Task: estimate the r2SCAN+rVV10 result for C10H10AgN3O5 [P-1, triclinic].
Answer: electron occupation of the 2p subshell per nitrogen atom 3.0, centre of gravity of the occupied N 2p states with respect to the top of the valence band -5.81 eV, electron occupation of the 1s subshell per hydrogen atom 0.6 and centre of gravity of the occupied H 1s states with respect to the top of the valence band -6.67 eV

Task: estimate the r²SCAN result for Zr6P2O [C2/m, monoclinic].
Answer: ħω_p (intraband, unscreened) 2.82 eV, minimum unscreened ħω_p over polarizations 1.96 eV, lowest bulk plasmon energy 17.79 eV, solar-weighted absorptance of an optically thick sample 44 %, T_lum (film thickness 10 nm) 22 % and width of the hyperbolic frequency range 0.00 eV

Q: What does r²SCAN give for NbV2In [P4/mmm, tetragonal]?
A: The V quadrupolar coupling constant CQ (absolute value) is 2.77 MHz, the highest ν_NQR(V) is 0.594 MHz, the electric field gradient (EFG) Vzz at indium nuclei is -9.88 ×10²¹ V/m², the In-site field-gradient asymmetry parameter is 0.00, the In quadrupolar coupling constant CQ (absolute value) is 184 MHz and the highest ν_NQR(In) is 30.7 MHz.

Task: estimate the r²SCAN result for HfZrNi4 [F-43m, cubic].
Answer: mean Bader atomic volume of hafnium 13.9 Å^3, mean Bader atomic volume of zirconium 13.5 Å^3 and mean Bader atomic volume of nickel 13.6 Å^3

Q: What does r²SCAN give for CaMgAu [P-62m, hexagonal]?
A: The stiffness matrix element C11 is 79.3 GPa, the stiffness matrix element C12 is 36.8 GPa, the stiffness matrix element C13 is 44.4 GPa, the stiffness matrix element C33 is 76.2 GPa and the stiffness matrix element C44 is 28.9 GPa.

Q: What does r2SCAN+U give for ZnNiFe4O8 [R3m]?
A: The distance between the nearest iron and oxygen atoms is 1.90 Å, the distance between the nearest zinc and oxygen atoms is 1.95 Å and the distance between the nearest nickel and oxygen atoms is 2.05 Å.

Task: estimate the r²SCAN result for Ti2Ni [I4/mcm, tetragonal].
Answer: mean atoms-in-molecules (AIM) charge on Ti 0.84 e and mean atoms-in-molecules (AIM) charge on Ni -1.67 e

Q: What does r²SCAN give for Pd5Pt2Zn [Pbam, orthorhombic]?
A: The calculated electronic band gap Eg with SOC included is 0.00 eV.

Q: What does r²SCAN give for SrLa3Zn4 [P4/mmm]?
A: The ħω_p (intraband, unscreened) is 3.63 eV, the minimum unscreened ħω_p over polarizations is 3.54 eV, the lowest bulk plasmon energy is 11.54 eV, the plasmonic figure of merit −ε′/ε″ at 633 nm is 0.25, the solar-weighted absorptance of an optically thick sample is 37 % and the T_lum (film thickness 10 nm) is 23 %.

Q: What does r2SCAN+U give for Ni2ScTaO6 [R3, rhombohedral]?
A: The bulk modulus divided by modulus of rigidity is 2.29, the longitudinal wave speed cL is 6.73 km s⁻¹, the transverse wave speed cT is 3.53 km s⁻¹, the Debye-averaged speed of sound is 3.95 km s⁻¹, the θ_Debye is 531 K and the minimal lattice thermal conductivity (k_min) is 1.6 W/(m·K).

Q: What does r²SCAN give for Ca2NiRh3Si4 [P-4m2, tetragonal]?
A: The ρ × λ (worst axis) is 36.5 ×10⁻¹⁶ Ω m².

Q: What does r²SCAN give for Ba4YCu3O9 [Pm-3n, cubic] (remark: metallic, and in good metals electrons carry most of the heat)?
A: The bulk modulus divided by modulus of rigidity is 2.05, the longitudinal wave speed cL is 5.61 km s⁻¹, the transverse wave speed cT is 3.05 km s⁻¹, the Debye-averaged speed of sound is 3.40 km s⁻¹, the θ_Debye is 407 K and the minimal lattice thermal conductivity (k_min) is 1.1 W/(m·K).